DFT results

According to r2SCAN, La2O2Se (space group P-3m1) has a lowest optical phonon frequency at Γ (imaginary shown as negative) of 102.1 cm^-1, an average lattice thermal conductivity at 300 K of 10.39 W m⁻¹ K⁻¹, a κ_ph(300 K) perpendicular to the c axis of 11.08 W m⁻¹ K⁻¹, a κ_L,c(300 K) of 8.996 W m⁻¹ K⁻¹ and a mean phonon thermal conductivity κ_ph at 300 K, excluding phonon-isotope scattering of 10.59 W m⁻¹ K⁻¹. At the SG4 level, BaGeF4 (space group Amm2) shows a lowest optical phonon frequency at Γ (imaginary shown as negative) of 69.88 cm^-1, a one-third of the trace of the high-frequency dielectric tensor of 2.630 and a zero-frequency electronic refractive index (directional average) of 1.622.